Computed values

crystal & space group & case & method & remark & valence band maximum below the vacuum level [eV] \\
\hline
monoclinic germanium phosphide & C2/m, no. 12 & nanosheet, layer count 1 & DFT (LDA) & - & 5.87 \\
Ga4Se3S & Cm & sheet, 2 layers & PBEsol+D3+SOC & doubtful & 5.47 \\
Ge3Sb6Se2STe9 & - & sheet & revTPSS & doubtful & 4.94 \\
Si$_{3}$H & - & nanosheet & HSE06@PBE & - & 4.94 \\
SnSeS & - & film with its surfaces parallel to the (110) planes, slab thickness ca. 8 Å, Miller indices {100} referred to the underlying cubic lattice & DFT-PBEsol & - & 5.82 \\
antifluorite rubidium selenide & Fm$\bar{3}$m, no. 225 & (110) surface, slab thickness = 5.7 Å & PBE+D3 & - & 3.15 \\
CuPt-ordered AlInP$_{2}$ & R3m, no. 160 & (11$\bar{2}$0) surface, slab thickness = 8.1 Å & DFT-HSE06 & - & 5.96 \\
Al3B2P5 & Imm2 & (100) surface, 5.4 Å film & DFT-PBEsol & - & 5.33 \\
magnesium zinc oxide (MgZnO$_{2}$) & Pmn2$_{1}$, no. 31 & (100) surface, slab thickness = 9.9 Å & HSE06@PBE & - & 7.26 \\
diamond cubic silicon & - & (001) surface, film thickness: 12.3 Å, termination: H & DFT-PBE & - & 4.99 \\
(112̄0)-oriented Pb₃SSeTe surface & #156 & film thickness 6.6 Å & DFT-r2SCAN & - & 4.78 \\
TiSiC$_{2}$ & P3m1, no. 156 & (11$\bar{2}$0) surface, slab thickness = 6.4 Å & DFT-HSE06 & - & 4.95 \\